DFT results

Crystal	System	Functional	Remark	Enthalpy at 298 K relative to the separated reactants [kJ/mol]
pre-reaction complex for the gas-phase abstraction reaction NbF5 + SiH3 → NbF4 + SiH3F	doublet state	r2SCAN-D4//ωB97X-D3(BJ)	not checked against measurements	-20.2
reactant-side complex (gas-phase ligand exchange, IrCl(CO)3 + BH3 → IrH(CO)3 + BH2Cl)	spin multiplicity 1	PW6B95-D3(BJ)//ωB97X-D3(BJ)	not checked against measurements	-37.7
product complex of the gas-phase reaction CoCp(CO)2 + SiH(NH2)3 → CoH(CO)2 + Si(NH2)3(cyclo[CHCHCHCHCH])	singlet; second reactant: a molecular model of a hydride on nitride; surface modeled: silicon nitride	PW6B95-D3(BJ)//ωB97X-D3(BJ) (ωB97X-V for some structures)	not checked against measurements	71.4
product complex of the vapor-phase ligand redistribution MoOCl4 + Zn(C2H5)2 → MoO(C2H5)Cl3 + Zn(C2H5)Cl	spin multiplicity 1	ωB97M-V//ωB97X-D3(BJ) (ωB97X-V for some structures)	not checked against measurements	-169.9
intermediate of the gas-phase ligand exchange InCp + AlCl3 → InCl + AlCpCl2	spin multiplicity 1, containing both the breaking and the forming bonds	r2SCAN-D4//ωB97X-D3(BJ)	not checked against measurements	-88.0
pre-reaction complex for the gas-phase abstraction reaction TiBr4 + SiCl3 → TiBr3 + SiBrCl3	doublet state	ωB97M-V//ωB97X-D3(BJ)	not checked against measurements	-23.5
pre-reaction complex for the gas-phase abstraction reaction InCl3 + CH3 → InCl2 + CH3Cl	doublet state	r2SCAN-D4//ωB97X-D3(BJ)	not checked against measurements	-46.3
product complex of the vapor-phase ligand redistribution Ga(CH3)3 + Zn(C2H5)2 → Ga(C2H5)(CH3)2 + Zn(C2H5)(CH3)	spin multiplicity 1	PBE0-D3(BJ)//ωB97X-D3(BJ)	not checked against measurements	-30.5
reactant complex of the gas-phase oxidative addition NbCp(CO)3 + Si2H6 → Nb(SiH3)2Cp(CO)3	spin multiplicity 1	ωB97M-V//ωB97X-D3(BJ)	not checked against measurements	-84.2
product complex of the gas-phase ligand exchange Cu(P(CH3)3)(acac) + AlH3 → CuH(P(CH3)3) + AlH2(acac)	singlet; acac: acetylacetonate	PBE0-D3(BJ)//ωB97X-D3(BJ)	not checked against measurements	-217.8
reactant complex of the gas-phase abstraction Ru(PhEt)(chd) + OH → Ru(cyclo[C(CH2CH2)CHCHCHCHCH])(chd) + H2O	doublet; PhEt: ethylbenzene, chd: 1,3-cyclohexadiene	ωB97M-V//ωB97X-D3(BJ)	not checked against measurements	-132.4
the product complex of the gas-phase abstraction TaBr5 + SiCl3 → TaBr4 + SiBrCl3	doublet	r2SCAN-D4//ωB97X-D3(BJ)	not checked against measurements; strong spin-orbit coupling is left out	-60.8
the product complex of the gas-phase reaction MoCl5 + SiH(OSiH3)3 → MoHCl4 + SiCl(OSiH3)3	doublet; second reactant: a molecular model of a hydride; surface modeled: silica	PW6B95-D3(BJ)//ωB97X-D3(BJ)	not checked against measurements	-80.9
reactant complex of the gas-phase reaction Si(CH3)3(N(CH3)2) + cyclo[OSiH2OSiH2OSiH2] → Si(CH3)3(OSiH2OSiH2OSiH2N(CH3)2)	singlet; second reactant: a molecular model of a siloxane ring of three Si; surface modeled: silica	r2SCAN-D4//ωB97X-D3(BJ)	not checked against measurements	-20.9
intermediate of the gas-phase ligand exchange MoH2Cp2 + AlH3 → MoH3Cp + AlH2Cp	spin multiplicity 1, containing both the breaking and the forming bonds	PBE0-D3(BJ)//ωB97X-D3(BJ)	not checked against measurements	-6.8
reactant complex of the gas-phase ligand exchange MoH2Cp2 + Al(CH3)3 → MoH(CH3)Cp2 + AlH(CH3)2	spin multiplicity 1	PW6B95-D3(BJ)//ωB97X-D3(BJ)	not checked against measurements	-78.2
reactant complex of the gas-phase protolysis Ru(dmpd)2 + HCOOH → Ru(HCOO)(dmpd) + Hdmpd	singlet; Hdmpd: 2,4-dimethyl-1,3-pentadiene, dmpd: 2,4-dimethylpentadienyl	PBE0-D3(BJ)//ωB97X-D3(BJ)	not checked against measurements	-34.5
prereaction complex for the insertion WOCl4(g) + SiF2(g) → WO(SiClF2)Cl3(g)	spin multiplicity 1	ωB97M-V//ωB97X-D3(BJ)	not checked against measurements	-33.9
reactant complex of the gas-phase reaction Al(CH3CH(CH3)O)(CH3)2 + Si(OCH3)(OSiH3)3 → Al(OSi(OSiH3)3)(CH3CH(CH3)O)(CH3) + C2H6	singlet; second reactant: a molecular model of a methoxy group; surface modeled: silica	PW6B95-D3(BJ)//ωB97X-D3(BJ)	not checked against measurements	-108.0
reactant-side complex (gas-phase ligand exchange, PtF6 + Si2H6 → PtHF5 + SiH3SiH2F)	triplet state	PBE0-D3(BJ)//ωB97X-D3(BJ)	not checked against measurements; strong spin-orbit coupling is left out	-220.1
reactant-side complex (gas-phase ligand exchange, Co(CH2CHCH2)(CO)3 + AlH3 → CoH(CO)3 + AlH2(CH2CHCH2))	spin multiplicity 1	PW6B95-D3(BJ)//ωB97X-D3(BJ)	not checked against measurements	-49.3
the reactant complex of the gas-phase reaction HfCpCl3 + Si(NH2)4 → Hf(NH2)CpCl2 + SiCl(NH2)3	singlet; second reactant: a molecular model of an amino group; surface modeled: silicon nitride	PW6B95-D3(BJ)//ωB97X-D3(BJ)	not checked against measurements	-132.9
the reactant complex of the gas-phase oxidative addition Rh(C2H4)(acac) + Si2H6 → Rh(C2H4)(SiH3)2(acac)	singlet; acac: acetylacetonate	PW6B95-D3(BJ)//ωB97X-D3(BJ)	not checked against measurements	-162.3
prereaction complex for gas-phase formation of MoH(NH2)Br4 from MoBr4 and NH3 by oxidative addition (OA)	triplet state	ωB97M-V//ωB97X-D3(BJ)	not checked against measurements	-105.2